First-principles data

With r2SCAN, we obtain for CdBeZn2S4 [P3m1, trigonal] ([1-100], [0001] shear strain component = +4.5%) a lowest optical phonon frequency at Γ (imaginary shown as negative) of 42.93 1/cm, a mean high-frequency relative permittivity of 5.337 and an orientationally averaged refractive index in the long-wavelength limit of 2.310.
Calculations on TaNbCo3Cu [R3m, rhombohedral] (+1.5% (0001) biaxial strain) with PET-OMat-S (machine-learned potential) yield a lowest optical phonon frequency at Γ (imaginary shown as negative) of -26.76 1/cm.
With EAM (force field), we obtain for Zr4NiCo [I422, tetragonal] a lowest optical phonon frequency at Γ (imaginary shown as negative) of 98.87 1/cm.
With PET-OMat-S (machine-learned potential), we obtain for cubic BaFeO3 (+1.2% (111) biaxial strain) a lowest optical phonon frequency at Γ (imaginary shown as negative) of 155.3 1/cm.